compound  space group  functional  result
CaNi2Al  P63/mmc  r2SCAN  nearest neighbours (Ni–Al) 2.40 Å; nearest neighbours (Ca–Ni) 2.80 Å
Li2LaNpF8  I-4  r2SCAN+U  nearest neighbours (Li–F) 1.89 Å; nearest neighbours (Np–F) 2.39 Å; nearest neighbours (La–F) 2.40 Å
Na2CeMnS4  Imma  r2SCAN  nearest neighbours (Mn–S) 2.63 Å; nearest neighbours (Ce–S) 2.70 Å; nearest neighbours (Na–S) 2.84 Å
Ba3P2S8  R-3m  r2SCAN+rVV10  nearest neighbours (P–S) 2.02 Å; nearest neighbours (Ba–S) 3.09 Å
K2AtBr5  P-1  r2SCAN+rVV10  nearest neighbours (Br–Br) 2.59 Å; nearest neighbours (At–Br) 2.78 Å; nearest neighbours (K–Br) 3.25 Å
V2P5  Pnma  r2SCAN  nearest neighbours (P–P) 2.15 Å; nearest neighbours (V–P) 2.35 Å
ScPtAlSi  C2/m  r2SCAN  nearest neighbours (Si–Si) 2.42 Å; nearest neighbours (Pt–Si) 2.49 Å; nearest neighbours (Pt–Al) 2.54 Å; nearest neighbours (Sc–Pt) 2.75 Å
K2Nb3O5Cl7  C2/c  r2SCAN  nearest neighbours (Nb–O) 1.78 Å; nearest neighbours (Nb–Cl) 2.40 Å; nearest neighbours (K–Cl) 3.21 Å
RbAuGeSe3  C2/m  r2SCAN+rVV10  nearest neighbours (Ge–Se) 2.34 Å; nearest neighbours (Au–Se) 2.42 Å; nearest neighbours (Rb–Au) 3.61 Å
Ni2CuZn  Cm  r2SCAN  nearest neighbours (Ni–Cu) 2.47 Å; nearest neighbours (Ni–Ni) 2.47 Å; nearest neighbours (Ni–Zn) 2.49 Å
BiSiF7  P21  r2SCAN  nearest neighbours (Si–F) 1.67 Å; nearest neighbours (Bi–F) 2.23 Å
Sc2RuAg  P4/mmm  r2SCAN  nearest neighbours (Sc–Ru) 2.76 Å; nearest neighbours (Sc–Ag) 2.99 Å
K2CuBr2Cl2  Fmmm  r2SCAN+rVV10  nearest neighbours (Cu–Cl) 2.25 Å; nearest neighbours (Cu–Br) 2.45 Å; nearest neighbours (K–Cl) 3.16 Å
V2Fe3Co4  C2/m  r2SCAN  nearest neighbours (Co–Co) 2.45 Å; nearest neighbours (Fe–Co) 2.45 Å; nearest neighbours (V–Fe) 2.48 Å
MgAg3Al2  P63/mmc  r2SCAN  nearest neighbours (Ag–Al) 2.63 Å; nearest neighbours (Mg–Ag) 2.89 Å
CuF2  Pbca  r2SCAN  nearest neighbours (Cu–F) 1.90 Å